Simulation summary

## an O vacancy with added F near the interface of Al2O3 on GaN(0001), 0.8 Å into the amorphous Al2O3 from interface 1, the Ga face, (0001), of GaN against Al2O3
HSE results
remark: one site in one model; shallow levels aren't counted
stable charge across the gap of GaN: 1 e